Simulation summary

Calculations on oxygen vacancy near the a-Al₂O₃/a-SiO₂ interface (3.2 Å into the amorphous Al2O3 from interface 2, at a site bonded to 3 Al) with HISS (remark: one site in one model; one charge is only metastable; the glass itself may hold the carrier; the same calculation in HSE06 missed its lab check) yield a defect level (0/-1) above E_V of a-Al₂O₃ of 6.57 eV.